DFT results

compound; case; functional; remark; result
amorphous SiBCN with 8% H (modelled as Si28B24N54C8H10); reaction Si-N + H2 → Si-H + H-N of one molecule with one Si-N bond, at one 1.75 Å bond picked as typical, with the attacked Si bonded to 4 N, and the leaving N to 1 B and 2 Si at angles of 109° and 129° to the bond; r2SCAN+rVV10; "the glass is a bond-switching model; other bonds change too; this glass's gap and easiest reactions may be those of defects; the attacked bond doesn't fully break"; zero-point correction to the reaction energy (from the free gas and the empty glass) 0.37 eV
Si(001) 2×1 surface without co-adsorbates; "reaction GeH2C4H9* → GeH2* + H* + CH2C(CH3)2(g) (β-hydride elimination; the group's β H atom goes to a surface Si atom that is three or more bonds from its site) at the two atoms of one dimer (Si-GeH2C4H9 and Si-H), lateral cell area of 2.36 nm²"; r2SCAN+rVV10; -; zero-point correction to the reaction energy (to the separated products) -0.13 eV